According to r2SCAN+rVV10, Cu3 Nd3 Sb4 in I-43d, cubic has a shear modulus μ of 56 GPa and a modulus of elasticity of 137 GPa.